the aqueous cleavage of the Si-Si bond of Si(SiH3)2F-SiH3 (a cluster model of silicon) by NH2O⁻, 3 further explicit waters, etchant at 1 mol/L, associative path
functional: ωB97M-V/C-PCM//B3LYP-D4
remark: this method missed its lab check
G_rel of the product complex (25 °C, reference: infinitely separated reactants): -134.1 kJ mol⁻¹

Ge–N bond cleavage in GeF₃-NH₂ (a cluster model of an oxidized germanium nitride surface) by HCl in aqueous solution, 1 M pre-complexed etchant, +3 explicit H2O, associative route
functional: r2SCAN-D4/SMD//B3LYP-D4
remark: this method missed its lab check
G_rel of the product complex (25 °C, reference: infinitely separated reactants): -86.7 kJ mol⁻¹

the aqueous cleavage of the Si-C bond of Si(OH)2F-CH2SiH3 (a cluster model of SiC or SiCO) by two HF, 3 further explicit waters, etchant at 1 mol/L, its parts already together, associative path
functional: LC-ωPBE-D3(BJ)/SMD//B3LYP-D4
remark: this method missed its lab check
G_rel of the product complex (25 °C, reference: infinitely separated reactants): -68.9 kJ mol⁻¹

water attack on the SiN_x model cluster SiF₃-N(SiH₃)₂ in the aqueous phase with rupture of the Si–N bond, no additional explicit H2O molecules, 1 mol/L etchant, associative route
functional: ωB97M-V/SMD//B3LYP-D4
remark: this method missed its lab check
G_rel of the product complex (25 °C, reference: infinitely separated reactants): -9.2 kJ mol⁻¹

aqueous Zr(OH)₃-OZr(OH)₃ + HF₂⁻ reaction (Zr–O cleavage, ZrO₂ cluster model), 6 additional explicit water molecules, 1 M etchant, pathway in which the metal first binds the incoming group
functional: LC-ωPBE-D3(BJ)/SMD//B3LYP-D4
remark: this method missed its lab check; includes the metal's uptake of water; the metal may hold too few waters; forms with a further bridge, which can be much lower, were left out
G_rel of the product complex (25 °C, reference: infinitely separated reactants): -132.6 kJ mol⁻¹